Calculations on MgHg2PbTe4 (#82) (using the CdHg2MgTe4 cell parameters) with MACE-MPA-0 (machine-learned potential) (remark: without LO-TO splitting) yield a maximum zone-center phonon frequency (no LO-TO splitting) of 235 1/cm.